DFT results

Formula; System; Theory; Remark; Result
CH3CH2OH* dissociation to CH3CHOH* and H* on Ru(0001) with 1.9 preadsorbed methylcyclopentadienyl groups per nm²; slab cell with a surface area of 1.59 nm²; harmonic transition-state theory on rev-vdW-DF2; this method missed its lab check on clean surfaces' barriers; "log10(k_f/s⁻¹) at 200 °C 5.1; log10(k_f/s⁻¹) at 300 °C 6.5; log10(k_f/s⁻¹) at 400 °C 7.5; log₁₀(k_−1/s⁻¹), reverse step, per site with θ = 1 for each reacting adsorbate, T = 300 °C 4.1"
the reaction Ru(chd)(CO)3* → Ru(chd)(CO)2* + CO* on Al-terminated RuAl(100) precovered with 14.9 Al per nm²; 1.61 nm² cell, chd: 1,3-cyclohexadiene; harmonic transition-state theory on optB88-vdW//rev-vdW-DF2; "the same calculation in rev-vdW-DF2 missed its lab check on clean surfaces' barriers; the surface itself rearranges; the saddle has no imaginary mode on a rigid slab; the layer is metastable; may be too fast, as any rise to the separated fragments isn't counted"; "log10(k_f/s⁻¹) at 200 °C 11.1; log10(k_f/s⁻¹) at 300 °C 11.3; log10(k_f/s⁻¹) at 400 °C 11.4"
the reaction Si2H6* → 2 SiH3* on Mo(321) precovered with 5.4 Si per nm²; 1.11 nm² cell; harmonic transition-state theory on r2SCAN+rVV10//rev-vdW-DF2; "the same calculation in rev-vdW-DF2 missed its lab check on clean surfaces' barriers; an adsorbate has partly split; it may split as it lands; the barrier may be far too high, as the top wasn't joined to the reactant; no saddle, as the path falls straight to the products; further bonds break past the saddle"; "log10(k_f/s⁻¹) at 200 °C 2.9; log10(k_f/s⁻¹) at 300 °C 4.6; log10(k_f/s⁻¹) at 400 °C 5.7"
CH3CH2I* dissociation to C2H5* + I* on PF3/Ir(111) with 2.9 PF3 species/nm²; slab cell with a surface area of 1.03 nm²; harmonic transition-state theory on RPBE//rev-vdW-DF2; -; "log10(k_f/s⁻¹) at 200 °C 2.2; log10(k_f/s⁻¹) at 300 °C 4.0; log10(k_f/s⁻¹) at 400 °C 5.3; log₁₀(k_−1/s⁻¹), reverse step, per site with θ = 1 for each reacting adsorbate, T = 300 °C -2.5"
reaction Ni(tmeda)Cl2* → Ni(CH3N(CH2)CH2CH2N(CH3)CH3)Cl2* + H* on Al/Ni-terminated NiAl(110) precovered with 5.5 C2H5 per nm²; 1.64 nm² cell, tmeda: tetramethylethylenediamine; harmonic transition-state theory on optB88-vdW//rev-vdW-DF2; "the same calculation in rev-vdW-DF2 missed its lab check on clean surfaces' barriers; the layer has a lower arrangement that the search missed; the search may have missed a lower arrangement of the layer; the barrier may be too low, as DFT didn't follow the whole path; may be too fast, as any rise to the separated fragments isn't counted"; "log10(k_f/s⁻¹) at 200 °C -4.1; log10(k_f/s⁻¹) at 300 °C -1.1; log10(k_f/s⁻¹) at 400 °C 1.1; decadic logarithm of the reactive sticking coefficient at 300 °C in the absence of blocking by the layer -8.0"
reaction Al(CH3CH(CH2)CH3)3I* → Al(CH3CH(CH2)CH3)2I* + CH3CH(CH2)CH3* on Al/Cu-terminated θ-CuAl2(101); -; harmonic transition-state theory on RPBE//rev-vdW-DF2; "an earlier saddle may be higher; only an estimate, as no saddle converged"; "log10(k_f/s⁻¹) at 200 °C 7.4; log10(k_f/s⁻¹) at 300 °C 8.3; log10(k_f/s⁻¹) at 400 °C 8.9; log₁₀(k_−1/s⁻¹), reverse step, per site with θ = 1 for each reacting adsorbate, T = 300 °C 2.1"
reaction SiH3CH3* → CH3* + SiH3* on Ni-terminated δ-Ni2Si(100) (axes b < a < c) precovered with 2.9 PF3 per nm²; slab cell with a surface area of 1.05 nm²; harmonic transition-state theory on rev-vdW-DF2; "this method missed its lab check on clean surfaces' barriers; it may split as it lands; the barrier may be too high, as the path starts above the reactants' lowest state; the layer rearranges into a higher form than its reference, and a lower one may exist"; "log10(k_f/s⁻¹) at 200 °C -1.2; log10(k_f/s⁻¹) at 300 °C 1.2; log10(k_f/s⁻¹) at 400 °C 2.9"
Co(N,N,N',N'-tetramethylethylenediamine)Cl2* + SiH3* → Co(N,N,N',N'-tetramethylethylenediamine)Cl* + SiH3Cl* on Si-terminated CoSi2(111); tmeda: tetramethylethylenediamine; harmonic transition-state theory on optB88-vdW//rev-vdW-DF2; "the same calculation in rev-vdW-DF2 missed its lab check on barriers; only an estimate, as no saddle converged"; "log10(k_f/s⁻¹) at 200 °C, per site at unit coverages 7.8; log10(k_f/s⁻¹) at 300 °C, per site at unit coverages 8.4; log10(k_f/s⁻¹) at 400 °C, per site at unit coverages 8.9"
dissociation of adsorbed CHCHCCHCCH into adsorbed CHCCHCCHC and H on Rh(100); -; harmonic transition-state theory on RPBE//rev-vdW-DF2; -; "log10(k_f/s⁻¹) at 200 °C 6.6; log10(k_f/s⁻¹) at 300 °C 7.8; log10(k_f/s⁻¹) at 400 °C 8.6; log₁₀(k_−1/s⁻¹), reverse step, per site with θ = 1 for each reacting adsorbate, T = 300 °C 7.1"
CF2C(O)CC(CF2)O* → CF2C(O)CC(CF)O* + F* on η2-CuAl(001) (Al/Cu-terminated, axis convention b < c < a); -; harmonic transition-state theory on rev-vdW-DF2; "this method missed its lab check on barriers; the saddle has no imaginary mode on a rigid slab"; "log10(k_f/s⁻¹) at 200 °C 9.4; log10(k_f/s⁻¹) at 300 °C 9.9; log10(k_f/s⁻¹) at 400 °C 10.2; log₁₀(k_−1/s⁻¹), reverse step, per site with θ = 1 for each reacting adsorbate, T = 300 °C -4.5"
splitting of surface-bound CCHCHCHC into surface-bound CCHCHCC and H on the Al/Ir-terminated (110) face of IrAl already carrying 15.6 adsorbed aluminum atoms per square nanometer; slab cell with a surface area of 1.02 nm²; harmonic transition-state theory on RPBE//rev-vdW-DF2; the surface itself rearranges; "log10(k_f/s⁻¹) at 200 °C -7.2; log10(k_f/s⁻¹) at 300 °C -3.7; log10(k_f/s⁻¹) at 400 °C -1.1; log₁₀(k_−1/s⁻¹), reverse step, per site with θ = 1 for each reacting adsorbate, T = 300 °C 4.0"
CoH(PF3)4* dissociation to CoH(PF3)3* and PF3* on Co–Si-terminated CoSi(100) with an adlayer of 20.5 Co atoms nm⁻²; slab cell with a surface area of 1.56 nm²; harmonic transition-state theory on RPBE//rev-vdW-DF2; "may include the slab's own magnetism; it may split as it lands; the path may rise further; only an estimate, as no saddle converged; may be too fast, as any rise to the separated fragments isn't counted; further bonds break past the saddle; the reactant is unbound in this method, so this means little"; "log10(k_f/s⁻¹) at 200 °C 9.8; log10(k_f/s⁻¹) at 300 °C 10.4; log10(k_f/s⁻¹) at 400 °C 10.8"
surface step Zn(C2H5)(acac)* → Zn(acac)* + C2H5* on the Co(0001) surface; acac: acetylacetonate; harmonic transition-state theory on rev-vdW-DF2; "this method missed its lab check on barriers; a bond is so stretched that an adsorbate may be little more than its pieces"; "log10(k_f/s⁻¹) at 200 °C 9.3; log10(k_f/s⁻¹) at 300 °C 9.9; log10(k_f/s⁻¹) at 400 °C 10.4"